Relaxed structures from a DFT study of Be on Si's site at the C core of the basal 90° Shockley partial in SiC (P63mc)

They can include metastable forms and reference structures, such as a clean host or a free molecule. Learned potentials proposed many of the starting structures, and made any amorphous part.

The defect in the dipole's cell (BeC448Si447), relaxed in r2SCAN:
896
Lattice="19.5527 -20.1928 -1.5565 17.7566 20.1928 1.5522 0 0 12.3107" pbc="T T T"
C 8.899 -5.512 -0.052
C 17.573 -17.965 -0.015
Si 19.362 -17.34 -0.011
C 19.45 -15.447 -0.011
Si 15.936 -14.796 -0.011
Si 21.237 -14.819 -0.013
C 15.97 -12.907 -0.011
C 21.281 -12.918 -0.014
Si 14.205 -12.278 -0.011
Si 19.51 -12.286 -0.012
Si 24.851 -12.307 -0.02
C 14.207 -10.406 -0.011
C 19.521 -10.395 -0.011
C 24.866 -10.397 -0.014
Si 12.432 -9.796 -0.01
Si 17.743 -9.766 -0.01
Si 23.084 -9.754 -0.012
Si 28.433 -9.762 -0.016
C 12.419 -7.927 -0.011
C 17.724 -7.874 -0.009
C 23.078 -7.844 -0.009
C 28.443 -7.833 -0.009
Si 8.889 -7.354 -0.03
Si 14.175 -7.287 -0.008
Si 19.491 -7.241 -0.009
Si 24.859 -7.198 -0.008
Si 30.236 -7.208 -0.017
C 14.14 -5.412 -0.003
C 19.44 -5.351 -0.007
C 24.831 -5.286 -0.003
C 30.262 -5.29 -0.021
Si 10.654 -4.895 -0.016
Si 5.418 -4.803 -0.023
Si 15.881 -4.751 -0.003
Si 21.204 -4.706 -0.008
Si 32.083 -4.691 -0.011
Si 26.62 -4.619 0.031
C 10.666 -3.065 -0.004
C 5.497 -2.915 -0.027
C 15.785 -2.86 0.005
C 21.089 -2.811 -0.011
C 32.164 -2.785 -0.017
Si 13.998 -2.261 0.005
Si 3.799 -2.236 0.006
Si 19.268 -2.198 -0.006
Si 24.642 -2.115 0.012
Si 30.375 -2.109 -0.029
C 13.788 -0.371 0.026
C 19.056 -0.312 -0.003
C 36.006 -0.304 -0.006
C 26.565 -2.685 0.092
C 4.055 -0.34 0.062
Si 5.935 0.242 0.11
Si 11.992 0.214 0.059
Si 27.167 0.538 0.372
Si 9.406 0.199 1.182
C 8.083 -3.026 1.371
Si 25.077 0.536 1.405
C 8.964 2.095 1.407
C 20.224 -17.978 1.529
Si 22.029 -17.357 1.53
C 22.114 -15.462 1.526
C 16.803 -15.433 1.527
Si 18.58 -14.807 1.526
Si 23.913 -14.847 1.518
C 13.325 -12.885 1.529
C 18.622 -12.912 1.527
C 23.952 -12.937 1.52
Si 16.855 -12.282 1.527
Si 22.176 -12.293 1.525
C 11.55 -10.415 1.53
C 16.861 -10.4 1.528
C 22.191 -10.393 1.527
C 27.54 -10.411 1.523
Si 9.774 -9.807 1.527
Si 15.086 -9.779 1.529
Si 20.408 -9.761 1.528
Si 25.761 -9.754 1.525
C 9.769 -7.945 1.518
C 15.068 -7.898 1.529
C 20.394 -7.862 1.53
C 25.764 -7.832 1.53
Si 11.535 -7.329 1.53
Si 16.828 -7.258 1.531
Si 22.169 -7.225 1.53
Si 27.55 -7.189 1.535
C 11.518 -5.47 1.535
C 6.262 -5.45 1.517
C 16.78 -5.374 1.534
C 22.122 -5.33 1.532
C 27.558 -5.269 1.547
Si 8.04 -4.874 1.461
Si 13.249 -4.792 1.532
Si 18.532 -4.727 1.533
Si 23.894 -4.675 1.534
Si 29.386 -4.657 1.533
C 2.892 -2.866 1.539
C 13.177 -2.901 1.544
C 18.419 -2.834 1.535
C 23.777 -2.781 1.536
C 29.455 -2.76 1.533
Si 6.384 -2.362 1.518
Si 11.402 -2.322 1.522
Si 16.617 -2.219 1.542
Si 21.94 -2.174 1.533
Si 33.117 -2.175 1.527
C 1.342 -0.315 1.547
C 21.692 -0.292 1.531
C 33.357 -0.282 1.5
Si 19.892 0.329 1.54
Si 35.156 0.336 1.523
Si 29.924 0.394 1.524
C 3.346 2.197 1.547
C 14.38 2.175 1.549
C 19.722 2.222 1.542
Si 5.174 2.799 1.539
Si 10.751 2.752 1.512
Si 16.152 2.82 1.545
Si 21.467 2.867 1.54
Si 31.854 2.893 1.544
C 5.243 4.7 1.533
C 10.685 4.656 1.529
C 16.066 4.712 1.542
C 21.394 4.752 1.546
C 31.919 4.778 1.543
Si 7.051 5.309 1.507
Si 12.468 5.312 1.538
Si 17.837 5.356 1.543
Si 28.424 5.458 1.549
C 7.075 7.229 1.526
C 12.442 7.224 1.54
C 17.798 7.252 1.543
C 23.118 7.286 1.548
C 28.425 7.321 1.544
Si 10.654 7.851 1.537
Si 16.013 7.869 1.543
Si 21.342 7.891 1.545
Si 26.65 7.917 1.55
C 10.658 9.77 1.541
C 16.008 9.764 1.544
C 21.331 9.769 1.543
C 26.645 9.777 1.541
Si 14.231 10.401 1.544
Si 19.561 10.399 1.544
Si 24.869 10.388 1.541
C 14.254 12.307 1.546
C 19.576 12.291 1.545
C 24.869 12.255 1.536
Si 16.043 12.929 1.546
Si 21.352 12.905 1.543
C 16.099 14.824 1.549
C 21.395 14.787 1.543
Si 17.896 15.451 1.549
Si 27.662 -2.093 1.608
C 11.154 -0.428 1.58
C 16.395 -0.332 1.557
Si 3.15 0.305 1.56
Si 14.574 0.28 1.579
C 30.08 2.287 1.559
C 24.908 2.387 1.552
Si 26.66 2.992 1.603
C 26.662 4.847 1.575
Si 23.145 5.407 1.552
C 18.007 17.347 1.554
Si 16.257 17.994 1.551
C 6.746 -0.521 1.743
C 28.154 -0.24 1.738
C 8.274 -0.523 2.454
Si 8.817 -2.36 2.907
C 8.884 -5.477 3.028
Si 24.683 -2.119 3.045
C 30.817 -0.25 3.015
C 24.409 -0.236 3.001
Si 22.552 0.361 3.049
Si 7.935 2.721 2.965
C 7.95 4.642 3.024
C 17.57 -17.965 3.064
Si 19.359 -17.339 3.066
C 19.448 -15.447 3.065
Si 15.946 -14.783 3.067
Si 21.235 -14.819 3.063
C 15.976 -12.899 3.067
C 21.28 -12.919 3.063
Si 14.207 -12.279 3.069
Si 19.509 -12.287 3.066
Si 24.853 -12.311 3.057
C 14.208 -10.408 3.068
C 19.521 -10.396 3.067
C 24.868 -10.4 3.063
Si 12.433 -9.798 3.067
Si 17.742 -9.768 3.068
Si 23.085 -9.755 3.066
Si 28.433 -9.762 3.064
C 12.423 -7.931 3.063
C 17.724 -7.876 3.069
C 23.078 -7.845 3.068
C 28.443 -7.833 3.074
Si 8.888 -7.336 3.051
Si 14.178 -7.288 3.065
Si 19.491 -7.242 3.069
Si 24.86 -7.199 3.068
Si 30.236 -7.208 3.076
C 14.142 -5.412 3.066
C 19.439 -5.353 3.072
C 24.834 -5.289 3.07
C 30.264 -5.291 3.084
Si 5.417 -4.811 3.066
Si 10.626 -4.835 3.052
Si 15.88 -4.75 3.072
Si 21.202 -4.708 3.071
Si 32.09 -4.699 3.074
Si 26.623 -4.621 3.076
C 5.502 -2.933 3.072
C 10.584 -2.94 3.057
C 15.779 -2.856 3.077
C 21.083 -2.815 3.071
C 32.183 -2.804 3.078
C 26.573 -2.689 3.079
Si 13.988 -2.254 3.083
Si 3.79 -2.246 3.077
Si 19.267 -2.199 3.075
Si 30.413 -2.113 3.07
C 13.705 -0.37 3.133
C 3.969 -0.345 3.104
C 19.046 -0.315 3.073
C 35.996 -0.302 3.072
Si 5.763 0.242 3.128
Si 0.495 0.323 3.087
Si 17.247 0.31 3.085
Si 32.56 0.36 3.052
C 6.061 2.134 3.061
C 11.659 2.114 3.083
C 17.067 2.204 3.082
C 22.352 2.248 3.082
C 32.707 2.254 3.076
C 27.524 2.376 3.149
Si 13.451 2.778 3.088
Si 18.823 2.844 3.079
Si 24.068 2.931 3.102
Si 34.48 2.87 3.076
Si 29.274 2.998 3.093
C 13.374 4.678 3.08
C 18.739 4.732 3.081
C 24.028 4.803 3.102
C 29.298 4.85 3.083
Si 9.757 5.276 3.063
Si 15.155 5.333 3.082
Si 20.499 5.376 3.083
Si 25.781 5.447 3.108
Si 31.068 5.435 3.082
C 9.757 7.204 3.074
C 15.121 7.237 3.082
C 20.463 7.265 3.084
C 25.769 7.313 3.093
Si 7.977 7.861 3.069
Si 13.333 7.858 3.081
Si 18.683 7.88 3.082
Si 23.994 7.908 3.088
Si 29.309 7.917 3.084
C 13.332 9.765 3.083
C 18.674 9.767 3.083
C 23.985 9.775 3.082
Si 11.554 10.416 3.081
Si 16.9 10.399 3.083
Si 22.214 10.396 3.082
C 11.57 12.341 3.085
C 16.922 12.298 3.085
C 22.221 12.276 3.081
Si 13.369 12.949 3.084
Si 18.704 12.92 3.084
Si 23.995 12.875 3.075
C 13.414 14.849 3.085
C 18.758 14.81 3.087
Si 20.545 15.431 3.084
Si 15.225 15.466 3.087
C 15.329 17.365 3.088
Si 18.914 17.98 3.093
Si 11.831 0.211 3.171
Si 27.873 0.564 3.444
Si 8.338 0.215 4.26
C 8.068 -2.994 4.503
Si 29.967 0.539 4.472
C 8.784 2.082 4.499
C 20.223 -17.977 4.604
Si 22.026 -17.354 4.605
C 22.113 -15.461 4.601
C 16.802 -15.436 4.605
Si 18.58 -14.809 4.606
Si 23.911 -14.845 4.594
C 13.321 -12.891 4.608
C 18.622 -12.913 4.605
C 23.951 -12.936 4.596
Si 16.855 -12.282 4.607
Si 22.175 -12.293 4.601
C 11.549 -10.412 4.605
C 16.861 -10.399 4.607
C 22.191 -10.393 4.604
C 27.539 -10.413 4.599
Si 9.774 -9.803 4.603
Si 15.085 -9.777 4.606
Si 20.409 -9.76 4.606
Si 25.761 -9.754 4.603
C 9.768 -7.938 4.592
C 15.067 -7.895 4.606
C 20.395 -7.86 4.608
C 25.762 -7.831 4.608
Si 11.534 -7.325 4.593
Si 16.827 -7.258 4.608
Si 22.171 -7.222 4.607
Si 27.545 -7.18 4.613
C 11.517 -5.463 4.583
C 6.264 -5.446 4.603
C 16.778 -5.373 4.61
C 22.128 -5.325 4.609
C 27.536 -5.245 4.626
Si 8.032 -4.856 4.563
Si 13.258 -4.804 4.605
Si 18.53 -4.727 4.611
Si 23.905 -4.669 4.607
Si 29.34 -4.606 4.609
C 2.897 -2.86 4.621
C 13.197 -2.925 4.61
C 18.416 -2.834 4.613
C 23.811 -2.766 4.599
C 29.338 -2.632 4.605
Si 11.432 -2.379 4.622
Si 6.388 -2.295 4.606
Si 16.616 -2.22 4.617
Si 21.951 -2.172 4.603
Si 33.128 -2.176 4.608
C 1.348 -0.315 4.633
C 16.405 -0.333 4.624
C 21.693 -0.292 4.58
C 33.358 -0.283 4.606
Si 3.156 0.303 4.65
Si 14.595 0.281 4.638
Si 19.891 0.328 4.602
Si 35.155 0.337 4.615
Si 25.117 0.388 4.6
C 3.355 2.193 4.627
C 14.392 2.175 4.624
C 19.718 2.221 4.617
C 24.955 2.286 4.633
C 30.138 2.389 4.622
Si 10.679 2.678 4.596
Si 5.184 2.789 4.614
Si 16.158 2.822 4.621
Si 21.46 2.867 4.618
Si 31.888 2.936 4.618
C 10.651 4.612 4.609
C 5.249 4.69 4.612
C 16.069 4.712 4.62
C 21.391 4.753 4.622
C 31.938 4.807 4.619
Si 7.059 5.291 4.585
Si 12.45 5.291 4.615
Si 17.838 5.357 4.621
Si 23.139 5.42 4.628
Si 28.423 5.447 4.632
C 7.079 7.218 4.605
C 12.434 7.211 4.618
C 17.799 7.252 4.622
C 23.114 7.294 4.626
C 28.424 7.314 4.625
Si 10.651 7.85 4.615
Si 16.013 7.869 4.621
Si 21.34 7.895 4.623
Si 26.651 7.917 4.629
C 10.657 9.768 4.619
C 16.008 9.765 4.622
C 21.329 9.772 4.622
C 26.644 9.777 4.62
Si 14.231 10.402 4.621
Si 19.56 10.4 4.622
Si 24.87 10.391 4.62
C 14.253 12.31 4.623
C 19.575 12.29 4.623
C 24.87 12.262 4.616
Si 16.044 12.93 4.624
Si 21.351 12.903 4.621
C 16.099 14.825 4.626
C 21.394 14.785 4.622
Si 17.896 15.452 4.626
C 18.006 17.351 4.631
Si 16.254 17.994 4.628
Si 27.38 -2.064 4.674
C 6.595 -0.396 4.673
Si 26.666 2.973 4.676
C 26.66 4.834 4.65
C 11.053 -0.544 4.807
C 26.892 -0.233 4.8
C 9.525 -0.556 5.435
Si 8.995 -2.393 5.989
C 17.575 -17.966 6.14
Si 19.363 -17.341 6.144
C 19.451 -15.448 6.144
Si 15.936 -14.796 6.144
Si 21.238 -14.821 6.142
C 15.97 -12.907 6.144
C 21.282 -12.919 6.141
Si 14.205 -12.277 6.145
Si 19.51 -12.287 6.143
Si 24.85 -12.308 6.135
C 14.207 -10.405 6.144
C 19.521 -10.396 6.144
C 24.866 -10.398 6.141
Si 12.431 -9.794 6.143
Si 17.743 -9.766 6.145
Si 23.084 -9.754 6.143
Si 28.433 -9.763 6.139
C 12.418 -7.924 6.137
C 17.724 -7.874 6.146
C 23.078 -7.845 6.146
C 28.443 -7.834 6.147
Si 8.887 -7.336 6.131
Si 14.175 -7.286 6.145
Si 19.492 -7.241 6.147
Si 24.859 -7.198 6.147
Si 30.236 -7.208 6.139
C 8.896 -5.482 6.106
C 14.139 -5.411 6.147
C 19.44 -5.351 6.148
C 30.262 -5.291 6.135
Si 10.659 -4.891 6.139
Si 5.426 -4.787 6.144
Si 15.88 -4.752 6.15
Si 21.204 -4.706 6.147
Si 32.083 -4.691 6.144
C 10.672 -3.062 6.141
C 21.089 -2.811 6.145
C 32.164 -2.785 6.139
Si 30.375 -2.109 6.127
C 24.232 -0.261 6.104
C 36.006 -0.303 6.148
C 30.64 -0.217 6.079
Si 22.488 0.352 6.13
Si 32.494 0.37 6.124
C 11.675 2.101 6.146
Si 7.923 2.71 6.08
C 7.95 4.631 6.128
Si 9.753 5.271 6.143
Si 7.976 7.86 6.146
C 24.831 -5.286 6.153
Si 26.62 -4.619 6.187
C 5.513 -2.885 6.155
C 15.782 -2.861 6.155
C 26.565 -2.685 6.247
Si 13.993 -2.266 6.162
Si 3.794 -2.232 6.166
Si 19.268 -2.198 6.15
Si 24.642 -2.115 6.168
C 13.789 -0.375 6.184
C 4.02 -0.335 6.209
C 19.056 -0.313 6.153
Si 12.001 0.202 6.22
Si 0.49 0.324 6.163
Si 5.852 0.256 6.213
Si 17.241 0.309 6.166
C 6.07 2.141 6.177
C 17.066 2.202 6.162
C 22.343 2.247 6.152
C 32.695 2.255 6.155
C 27.512 2.354 6.228
Si 13.46 2.784 6.154
Si 18.823 2.841 6.159
Si 24.063 2.936 6.155
Si 29.265 2.946 6.176
Si 34.477 2.867 6.157
C 13.375 4.679 6.155
C 18.739 4.73 6.16
C 24.026 4.805 6.16
C 29.291 4.819 6.169
Si 15.157 5.334 6.157
Si 20.499 5.375 6.162
Si 25.78 5.445 6.182
Si 31.061 5.424 6.16
C 9.756 7.201 6.152
C 15.121 7.236 6.159
C 20.463 7.266 6.162
C 25.768 7.312 6.169
Si 13.332 7.854 6.156
Si 18.683 7.88 6.161
Si 23.994 7.909 6.165
Si 29.308 7.92 6.161
C 13.333 9.761 6.159
C 18.674 9.768 6.162
C 23.986 9.776 6.16
Si 11.556 10.411 6.159
Si 16.9 10.4 6.161
Si 22.215 10.398 6.16
C 11.576 12.329 6.163
C 16.922 12.299 6.163
C 22.222 12.279 6.16
Si 13.371 12.946 6.164
Si 18.705 12.922 6.162
Si 23.997 12.878 6.157
C 13.42 14.846 6.167
C 18.76 14.813 6.165
Si 20.547 15.436 6.164
Si 15.227 15.465 6.166
C 15.336 17.363 6.168
Si 18.915 17.981 6.173
Si 27.167 0.538 6.527
Si 9.454 0.157 7.213
Si 8.065 -4.806 7.631
C 8.141 -2.919 7.564
Si 25.077 0.536 7.56
C 8.928 2.063 7.583
C 20.224 -17.978 7.687
Si 22.028 -17.357 7.691
C 22.114 -15.462 7.683
C 16.804 -15.433 7.682
Si 18.58 -14.807 7.682
Si 23.912 -14.845 7.677
C 13.325 -12.884 7.684
C 18.622 -12.912 7.682
C 23.951 -12.936 7.676
Si 16.855 -12.282 7.682
Si 22.175 -12.292 7.68
C 11.55 -10.412 7.683
C 16.861 -10.4 7.683
C 22.191 -10.393 7.682
C 27.54 -10.411 7.678
Si 9.774 -9.804 7.681
Si 15.085 -9.779 7.684
Si 20.408 -9.761 7.684
Si 25.76 -9.754 7.68
C 9.769 -7.941 7.67
C 15.067 -7.897 7.683
C 20.393 -7.862 7.685
C 25.763 -7.833 7.685
Si 11.537 -7.332 7.681
Si 16.826 -7.258 7.685
Si 22.168 -7.225 7.685
Si 27.55 -7.189 7.69
C 11.524 -5.482 7.681
C 6.285 -5.419 7.676
C 16.778 -5.374 7.688
C 22.121 -5.33 7.687
C 27.558 -5.269 7.702
Si 13.248 -4.792 7.686
Si 18.53 -4.727 7.688
Si 23.894 -4.676 7.689
Si 29.386 -4.657 7.688
C 2.892 -2.86 7.696
C 13.173 -2.902 7.692
C 18.416 -2.834 7.69
C 23.777 -2.781 7.691
C 29.455 -2.76 7.689
Si 11.372 -2.361 7.716
Si 6.443 -2.337 7.698
Si 16.613 -2.221 7.697
Si 21.94 -2.174 7.689
Si 33.117 -2.175 7.682
C 11.132 -0.454 7.746
C 1.333 -0.313 7.703
C 16.392 -0.334 7.714
C 21.692 -0.292 7.686
C 33.358 -0.282 7.655
Si 3.131 0.311 7.717
Si 14.57 0.276 7.74
Si 19.893 0.329 7.696
Si 35.157 0.336 7.678
Si 29.924 0.393 7.68
C 3.339 2.2 7.703
C 14.379 2.171 7.705
C 19.723 2.221 7.697
C 30.08 2.287 7.714
C 24.908 2.387 7.707
Si 10.754 2.728 7.685
Si 5.159 2.806 7.699
Si 16.152 2.818 7.701
Si 21.467 2.867 7.696
Si 31.855 2.893 7.699
C 10.672 4.636 7.687
C 5.24 4.701 7.688
C 16.064 4.71 7.698
C 21.394 4.752 7.701
C 26.662 4.847 7.73
C 31.919 4.778 7.699
Si 7.048 5.307 7.663
Si 12.463 5.303 7.695
Si 17.836 5.355 7.698
Si 23.145 5.407 7.707
Si 28.423 5.458 7.704
C 7.074 7.227 7.681
C 12.438 7.216 7.696
C 17.797 7.251 7.699
C 23.118 7.287 7.704
C 28.424 7.322 7.699
Si 10.652 7.848 7.693
Si 16.012 7.868 7.698
Si 21.343 7.893 7.701
Si 26.65 7.919 7.705
C 10.657 9.767 7.697
C 16.008 9.764 7.699
C 21.332 9.773 7.7
C 26.644 9.779 7.697
Si 14.23 10.4 7.699
Si 19.562 10.402 7.7
Si 24.87 10.393 7.698
C 14.254 12.307 7.702
C 19.58 12.295 7.701
C 24.871 12.263 7.694
Si 16.044 12.93 7.702
Si 21.357 12.911 7.699
C 16.099 14.824 7.704
C 21.403 14.798 7.701
Si 17.896 15.452 7.704
C 18.006 17.349 7.709
Si 16.256 17.994 7.706
Si 27.662 -2.093 7.763
Si 26.66 2.992 7.758
C 6.682 -0.384 7.883
C 28.154 -0.24 7.893
C 8.05 -0.198 8.333
Si 7.91 2.726 9.144
C 17.57 -17.965 9.22
Si 19.359 -17.339 9.224
C 19.448 -15.447 9.221
Si 15.947 -14.783 9.222
Si 21.235 -14.819 9.221
C 15.976 -12.899 9.223
C 21.28 -12.918 9.219
Si 14.208 -12.279 9.224
Si 19.508 -12.286 9.221
Si 24.852 -12.309 9.213
C 14.209 -10.408 9.223
C 19.52 -10.396 9.223
C 24.867 -10.398 9.219
Si 12.434 -9.799 9.222
Si 17.741 -9.767 9.223
Si 23.084 -9.755 9.221
Si 28.433 -9.761 9.22
C 12.423 -7.934 9.218
C 17.722 -7.876 9.224
C 23.078 -7.845 9.223
C 28.443 -7.833 9.229
Si 8.89 -7.328 9.204
Si 14.176 -7.287 9.221
Si 19.49 -7.242 9.225
Si 24.86 -7.199 9.224
Si 30.236 -7.208 9.231
C 8.896 -5.471 9.185
C 14.14 -5.412 9.222
C 19.438 -5.353 9.227
C 24.834 -5.289 9.225
C 30.264 -5.291 9.239
Si 5.427 -4.793 9.219
Si 10.658 -4.846 9.218
Si 15.877 -4.749 9.227
Si 21.201 -4.708 9.226
Si 32.09 -4.699 9.23
Si 26.623 -4.621 9.231
C 10.637 -3.01 9.235
C 5.513 -2.897 9.218
C 15.775 -2.856 9.233
Be 8.93 -2.777 9.159
C 21.082 -2.816 9.226
C 32.183 -2.804 9.234
C 26.573 -2.689 9.234
Si 13.977 -2.261 9.241
Si 3.789 -2.237 9.235
Si 19.265 -2.2 9.23
Si 24.683 -2.119 9.2
Si 30.413 -2.113 9.225
C 19.046 -0.315 9.228
C 30.818 -0.25 9.17
C 35.996 -0.302 9.23
C 24.409 -0.236 9.157
Si 0.495 0.323 9.248
Si 17.246 0.309 9.241
Si 22.553 0.361 9.205
Si 32.561 0.36 9.207
C 11.658 2.102 9.243
C 6.037 2.153 9.232
C 17.068 2.203 9.237
C 22.352 2.248 9.237
C 32.707 2.254 9.231
Si 13.452 2.772 9.245
Si 18.823 2.844 9.234
Si 34.481 2.87 9.231
Si 29.274 2.998 9.249
C 7.944 4.641 9.183
C 13.371 4.673 9.235
C 18.739 4.731 9.236
C 29.298 4.85 9.239
Si 9.751 5.272 9.222
Si 15.154 5.331 9.237
Si 20.499 5.377 9.238
Si 31.068 5.435 9.237
C 9.755 7.201 9.23
C 15.119 7.236 9.237
C 20.463 7.266 9.239
C 25.769 7.313 9.248
Si 7.976 7.862 9.224
Si 13.331 7.855 9.237
Si 18.683 7.881 9.237
Si 23.994 7.91 9.242
Si 29.309 7.918 9.239
C 13.331 9.763 9.238
C 18.675 9.769 9.238
C 23.986 9.777 9.237
Si 11.553 10.416 9.236
Si 16.901 10.4 9.238
Si 22.218 10.403 9.238
C 11.57 12.34 9.24
C 16.923 12.299 9.24
C 22.229 12.288 9.237
Si 13.369 12.949 9.239
Si 18.705 12.923 9.24
Si 24.007 12.894 9.233
C 13.414 14.85 9.24
C 18.76 14.813 9.242
Si 20.546 15.437 9.241
Si 15.224 15.466 9.242
C 15.329 17.365 9.243
Si 18.911 17.982 9.249
C 13.692 -0.374 9.29
C 3.943 -0.338 9.265
Si 11.808 0.195 9.343
Si 5.705 0.274 9.33
C 27.524 2.376 9.304
Si 24.068 2.931 9.257
C 24.028 4.803 9.257
Si 25.781 5.447 9.263
Si 27.873 0.564 9.599
Si 8.325 0.207 10.437
Si 29.967 0.539 10.628
C 9.77 -7.946 10.743
Si 8.032 -4.853 10.727
C 8.074 -3.021 10.674
C 21.693 -0.292 10.735
C 8.786 2.075 10.65
Si 7.055 5.298 10.746
C 20.222 -17.976 10.762
Si 22.026 -17.354 10.766
C 22.113 -15.46 10.758
C 16.801 -15.435 10.761
Si 18.579 -14.808 10.761
Si 23.911 -14.842 10.754
C 13.322 -12.892 10.763
C 18.622 -12.913 10.761
C 23.95 -12.934 10.753
Si 16.855 -12.282 10.762
Si 22.175 -12.291 10.757
C 11.551 -10.413 10.761
C 16.861 -10.399 10.763
C 22.191 -10.392 10.76
C 27.539 -10.411 10.755
Si 9.775 -9.807 10.756
Si 15.085 -9.777 10.762
Si 20.409 -9.76 10.761
Si 25.761 -9.753 10.758
C 15.066 -7.895 10.762
C 20.395 -7.86 10.763
C 25.762 -7.83 10.763
Si 11.537 -7.334 10.753
Si 16.826 -7.258 10.763
Si 22.171 -7.222 10.763
Si 27.545 -7.179 10.768
C 6.262 -5.454 10.751
C 11.527 -5.483 10.755
C 16.777 -5.373 10.766
C 22.128 -5.325 10.764
C 27.536 -5.245 10.781
Si 13.257 -4.804 10.766
Si 18.529 -4.727 10.766
Si 23.905 -4.668 10.762
Si 29.34 -4.606 10.765
C 2.896 -2.859 10.774
C 13.201 -2.925 10.781
C 18.415 -2.834 10.768
C 23.811 -2.766 10.755
C 29.338 -2.632 10.761
Si 11.418 -2.4 10.765
Si 6.427 -2.31 10.751
Si 16.613 -2.221 10.772
Si 21.951 -2.172 10.758
Si 33.128 -2.176 10.764
Si 27.38 -2.064 10.829
C 6.596 -0.399 10.815
C 1.349 -0.314 10.797
C 16.404 -0.334 10.777
C 33.358 -0.283 10.762
Si 3.16 0.304 10.826
Si 14.592 0.278 10.792
Si 19.891 0.328 10.757
Si 35.155 0.337 10.772
Si 25.117 0.387 10.756
C 3.354 2.195 10.791
C 14.395 2.174 10.777
C 19.718 2.221 10.772
C 24.955 2.286 10.789
C 30.138 2.389 10.777
Si 10.682 2.676 10.755
Si 5.183 2.799 10.791
Si 16.159 2.821 10.775
Si 21.46 2.867 10.773
Si 31.888 2.936 10.773
Si 26.666 2.973 10.832
C 10.649 4.612 10.765
C 5.246 4.698 10.774
C 16.069 4.712 10.775
C 21.391 4.753 10.777
C 26.66 4.834 10.805
C 31.938 4.807 10.774
Si 12.45 5.29 10.772
Si 17.839 5.357 10.775
Si 23.139 5.42 10.783
Si 28.424 5.447 10.787
C 7.077 7.223 10.76
C 12.433 7.211 10.773
C 17.799 7.253 10.776
C 23.114 7.295 10.78
C 28.425 7.315 10.78
Si 10.651 7.851 10.769
Si 16.013 7.869 10.775
Si 21.34 7.896 10.777
Si 26.651 7.917 10.783
C 10.657 9.769 10.773
C 16.008 9.765 10.776
C 21.331 9.774 10.775
C 26.645 9.776 10.773
Si 14.231 10.402 10.776
Si 19.561 10.402 10.777
Si 24.872 10.393 10.774
C 14.253 12.31 10.778
C 19.579 12.294 10.777
C 24.873 12.264 10.769
Si 16.044 12.93 10.778
Si 21.356 12.91 10.777
C 16.099 14.825 10.78
C 21.402 14.796 10.776
Si 17.896 15.453 10.782
C 18.005 17.352 10.787
Si 16.253 17.994 10.784
C 11.03 -0.553 10.98
C 26.892 -0.233 10.955
C 9.494 -0.564 11.634
Si 8.983 -2.409 12.106
C 30.64 -0.217 12.235
Si 7.946 2.721 12.246
C 24.232 -0.261 12.26
Si 0.491 0.324 12.323
Si 17.241 0.309 12.319
Si 22.488 0.352 12.285
Si 32.493 0.37 12.279
C 6.092 2.142 12.334
C 11.685 2.113 12.294
C 17.066 2.203 12.317
C 22.343 2.247 12.308
C 32.695 2.255 12.31
Si 13.463 2.788 12.307
Si 18.823 2.841 12.314
Si 24.063 2.936 12.311
Si 29.265 2.946 12.331
Si 34.476 2.867 12.313
C 7.953 4.643 12.278
C 13.379 4.683 12.31
C 18.739 4.73 12.315
C 24.025 4.805 12.315
C 29.291 4.819 12.325
Si 9.756 5.279 12.299
Si 15.158 5.336 12.312
Si 20.499 5.375 12.316
Si 25.78 5.444 12.337
Si 31.061 5.424 12.315
C 9.757 7.207 12.307
C 15.123 7.238 12.313
C 20.463 7.265 12.316
C 25.769 7.311 12.324
Si 7.977 7.863 12.302
Si 13.334 7.857 12.311
Si 18.683 7.881 12.315
Si 23.994 7.908 12.319
Si 29.309 7.919 12.317
C 13.334 9.762 12.313
C 18.674 9.768 12.315
C 23.985 9.775 12.313
Si 11.556 10.412 12.314
Si 16.901 10.4 12.315
Si 22.214 10.396 12.315
C 11.576 12.329 12.318
C 16.922 12.299 12.317
C 22.221 12.276 12.314
Si 13.371 12.947 12.319
Si 18.705 12.922 12.317
Si 23.996 12.876 12.308
C 13.42 14.846 12.322
C 18.759 14.813 12.319
Si 20.547 15.436 12.319
Si 15.227 15.465 12.321
C 15.335 17.364 12.324
Si 18.915 17.981 12.329
C 27.512 2.354 12.383
